1. pentatitanium trisilicide [P6₃/mcm], exchange of a host Si atom with a neighboring Si vacancy, jump distance 3.88 Å, fractional displacement (0, -0.39, 0.5): r2SCAN + a wind-force scattering model (remark: this method missed its lab check; may be far off, as the crystal has few carriers; not relaxed in its magnetic state; the calculated sign isn't robust; its sign is often wrong in transition metals; the jump passes through an intermediate minimum) wind effective charge–resistivity product K for current along the hop direction (negative if the atom is pushed with the electrons) -45 micro-ohm cm, electromigration wind coefficient K, ρ × Z*_wind, with j ∥ c (negative = force in the direction of electron flow) 46 micro-ohm cm, electron-wind coefficient K, wind effective charge times resistivity, for current perpendicular to c (negative for a force along the electron flow) -115 micro-ohm cm